Calculated properties

Task: estimate the r2SCAN+rVV10 result for Cd₂GeCl₆ (space group P3̄1m).
Answer: distance to the next valence band 1.29 eV